Calculations on tetragonal LaW$_{2}$Ge$_{2}$C in P4/mmm with r2SCAN yield a mean Bader basin volume (La) of 20.6 Å³, a mean Bader basin volume (W) of 15.8 Å³, a mean Bader basin volume (Ge) of 19.2 Å³ and a mean Bader basin volume (C) of 11.4 Å³.
With r2SCAN, we obtain for TiRhGa2 in Cmcm a mean Bader basin volume (Ti) of 11.3 Å³, a mean Bader basin volume (Rh) of 19.8 Å³ and a mean Bader basin volume (Ga) of 15.1 Å³.
Calculations on RhSe2 in Pnma with r2SCAN yield a mean Bader basin volume (Rh) of 15.6 Å³ and a mean Bader basin volume (Se) of 21.7 Å³.
Calculations on FrBa2Ni2F9 in R3m with r2SCAN+U yield a mean Bader basin volume (Fr) of 29.8 Å³, a mean Bader basin volume (Ba) of 23.3 Å³, a mean Bader basin volume (Ni) of 8.8 Å³ and a mean Bader basin volume (F) of 13.3 Å³.
Calculations on tetragonal Ti$_{5}$Ru$_{4}$Au in P4/mmm with r2SCAN yield a mean Bader basin volume (Ti) of 9.4 Å³, a mean Bader basin volume (Ru) of 19.9 Å³ and a mean Bader basin volume (Au) of 22.8 Å³.
Calculations on SrYRh2 in P4/mmm with r2SCAN yield a mean Bader basin volume (Sr) of 18.0 Å³, a mean Bader basin volume (Y) of 14.4 Å³ and a mean Bader basin volume (Rh) of 26.9 Å³.
With r2SCAN+U, we obtain for GdNiB5O10 in P21/c a mean Bader basin volume (Gd) of 13.8 Å³, a mean Bader basin volume (Ni) of 9.6 Å³, a mean Bader basin volume (B) of 1.3 Å³ and a mean Bader basin volume (O) of 12.2 Å³.
With r2SCAN, we obtain for orthorhombic HfTaMo$_{6}$ in Amm2 a mean Bader basin volume (Hf) of 13.3 Å³, a mean Bader basin volume (Ta) of 15.6 Å³ and a mean Bader basin volume (Mo) of 17.0 Å³.
Calculations on tetragonal Ta$_{2}$VB$_{2}$ in P4/mbm with r2SCAN yield a mean Bader basin volume (Ta) of 13.2 Å³, a mean Bader basin volume (V) of 10.3 Å³ and a mean Bader basin volume (B) of 10.7 Å³.
Calculations on tetragonal Ca$_{3}$ScMg$_{4}$ in P4/mmm with r2SCAN yield a mean Bader basin volume (Ca) of 18.1 Å³, a mean Bader basin volume (Sc) of 21.0 Å³ and a mean Bader basin volume (Mg) of 39.3 Å³.
With r2SCAN+rVV10, we obtain for monoclinic TeBrO$_{3}$F$_{5}$ in P2$_{1}$/c a mean Bader basin volume (Te) of 7.8 Å³, a mean Bader basin volume (Br) of 13.6 Å³, a mean Bader basin volume (O) of 15.3 Å³ and a mean Bader basin volume (F) of 15.4 Å³.
Calculations on monoclinic K$_{2}$Co$_{3}$(P$_{2}$O$_{7}$)$_{2}$·2H$_{2}$O in P2$_{1}$/c with r2SCAN+U yield a mean Bader basin volume (K) of 20.1 Å³, a mean Bader basin volume (Co) of 9.3 Å³, a mean Bader basin volume (H) of 1.7 Å³, a mean Bader basin volume (P) of 2.8 Å³ and a mean Bader basin volume (O) of 15.5 Å³.
Calculations on orthorhombic CsYZnTe$_{2}$Se in Cmcm with r2SCAN+rVV10 yield a mean Bader basin volume (Cs) of 37.6 Å³, a mean Bader basin volume (Y) of 15.8 Å³, a mean Bader basin volume (Zn) of 15.6 Å³, a mean Bader basin volume (Te) of 46.8 Å³ and a mean Bader basin volume (Se) of 34.9 Å³.
Calculations on AuTeCl in P21/c with r2SCAN+rVV10 yield a mean Bader basin volume (Au) of 22.6 Å³, a mean Bader basin volume (Te) of 29.9 Å³ and a mean Bader basin volume (Cl) of 28.2 Å³.
With r2SCAN, we obtain for monoclinic Mn$_{3}$Te$_{4}$ in C2/m a mean Bader basin volume (Mn) of 13.4 Å³ and a mean Bader basin volume (Te) of 35.9 Å³.
With r2SCAN, we obtain for tetragonal Sc$_{2}$Au$_{6}$Zn in P4$_{2}$/mnm a mean Bader basin volume (Sc) of 10.2 Å³, a mean Bader basin volume (Au) of 21.0 Å³ and a mean Bader basin volume (Zn) of 12.2 Å³.